Computed values

[MS-B86bl] Ru4Co5 in I4/mmm, No. 139, constrained to the Co5Pt4 lattice: magnetic moment = 1.22 μB/atom
[r2SCAN meta-GGA] GaTi3N2 in P63/mmc, No. 194, pressurized to 7.5 GPa: volume = 11.3 Å³/atom
[r2SCAN meta-GGA] V3NbCN3 in P3m1, No. 156: density of states within about 0.2 eV of the Fermi level = 0.316 states/eV per atom, spin polarisation near the Fermi level = 28.47 %, largest spin moment on one atom = 1.427 μB
[DFT (PBEsol)] Ni5PtCoPd3 in Pm, No. 6: magnetic moment = 0.67 μB/atom
[DFT (PBEsol)] In3ScS6 in R-3, No. 148, under biaxial strain of +1% in the (10-10) plane, other dimensions fixed: electron effective mass = 0.14 m_e
[DFT (PBEsol)] CaRb2F2I2 in I4/mmm, No. 139: hole mass (harmonic mean over directions) = 0.923 m_e, shear modulus (Hill average) = 13.05 GPa, Young's modulus (Hill average) = 32.30 GPa, elastic constant C11 = 48.34 GPa, elastic constant C12 = 27.44 GPa
[r2SCAN meta-GGA] Co2MgAsP in Fmm2, No. 42, Fmm2 ordering (remark: doubtful: the cells may be in different spin or electronic states, so their differences needn't come from the stated change): energy relative to the I4mm order = -27.80 meV/atom
[evGW0@r2SCAN] Mg3BN3 (magnesium boron nitride) in P4/mmm, No. 123, +1.5% [001] uniaxial strain: calculated band gap = 2.10 eV
[r2SCAN meta-GGA] CoLaGe3 in I4mm, No. 107, under biaxial strain of +2% in the (001) plane, other dimensions fixed: density of states within about 0.2 eV of the Fermi level = 0.383 states/eV per atom, energy relative to the unstrained cell = 10.66 meV/atom, mean in-plane stress, positive in tension = 4.549 GPa
[r2SCAN meta-GGA] AlB2-type CrB2 in P6/mmm: magnetic moment = 0.67 μB/atom
[rev-vdW-DF2] BiSeI (bismuth selenoiodide) in P21/m, No. 11: hole mass (harmonic mean over directions) = 0.870 m_e
[rVV10] C14H20MnN2S10 in P-1, No. 2: formation energy = -0.08 eV/atom
[SCAN] Rh2SrO6 in P-31m, No. 162: magnetic moment = 0.45 μB/atom
[PET-OMat-S (machine-learned potential)] Ru2PdCu3Fe6 in P4/mmm, No. 123: bulk modulus = 158 GPa
[HSE06 hybrid DFT] Pt2Mo-type VNi2 in Immm, +1.2% biaxial strain in the (001) plane: calculated band gap = 0.00 eV
[vdW-DF3-opt1] MnP-type molybdenum monoarsenide, +1.5% [010] uniaxial strain: density of states within about 0.2 eV of the Fermi level = 0.597 states/eV per atom
[DFT-LDA] rock salt barium oxide in Fm-3m, No. 225: shear modulus (Hill average) = 41.95 GPa, Young's modulus (Hill average) = 108.2 GPa, elastic constant C11 = 157.5 GPa, elastic constant C12 = 49.32 GPa, elastic constant C44 = 35.36 GPa [experiment: shear modulus 35.55 GPa (rock salt, single crystal, 298 K, Hill average from single-crystal constants, ultrasonic pulse), C11 125.7 GPa (single crystal, 293 K, ultrasonic), C12 48.1 GPa (single crystal, 293 K, ultrasonic), C44 34 GPa (NaCl structure)]
[DFT-LDA] SrSiF in R-3m, No. 166: calculated smallest direct gap = 1.321 eV
[r2SCAN meta-GGA] Ag3Pb2BaO6 in C2/m, No. 12: mean distance from the Pb site to its 8 nearest neighbours = 2.810 Å
[DD-r2SCANH] CaMnTeSO8 in P3m1, on the lattice of CaMgTeSO8: magnetic moment = 0.42 μB/atom
[r2SCAN+D3(BJ)] Sn2S3Te in P3m1: formation energy = -0.42 eV/atom
[MS-B86bl] Hf3Rh2PdAl3 in P-62m: density of states within about 0.2 eV of the Fermi level = 0.454 states/eV per atom
[DFT (PBEsol)] VTiCr2N4 in Cm, No. 8: magnetic moment = 0.00 μB/atom
[rev-vdW-DF2] ZrN2O6F2 in P-3m1, No. 164: formation energy = -1.05 eV/atom